We ran HSE12s on the Al₅Ni₂Ti (100) surface in I4/mmm (7.8 Å thick film) and found that its work function is 4.5 eV.